[hybrid DFT (HSE06)] germanium (Ge), Cu on a lattice site (Cu(Ge)), at the measured lattice, charge -1, spin 1, about C3v symmetry, nucleus: Ge with 4 Ge at 2.45 to 2.46 Å, 8.0 Å from the atom with the most spin, mean of 6 alike (remark: the ground state is unsure; probably depends on the cell's size; sensitive to the k-mesh; the isotropic part lacks core polarization): principal HFCC A(⁷³Ge), smallest in magnitude = -0.01 MHz, germanium-73 hyperfine tensor eigenvalue with the middle absolute value = 0.06 MHz, ⁷³Ge principal hyperfine coupling constant (largest in magnitude) = -1.63 MHz
[hybrid DFT (HSE06)] rutile GeO2 (P42/mnm), N on O's site next to Si on Ge's site, charge 0, spin 1/2, about C2v symmetry, nucleus: Ge with 5 O at 1.88 to 1.92 Å and 1 N at 1.93 Å, 1.93 Å from the atom with the most spin, mean of 2 alike (remark: the isotropic part lacks core polarization): principal HFCC A(⁷³Ge), smallest in magnitude = 19.8 MHz, germanium-73 hyperfine tensor eigenvalue with the middle absolute value = 19.9 MHz, ⁷³Ge principal hyperfine coupling constant (largest in magnitude) = 21.4 MHz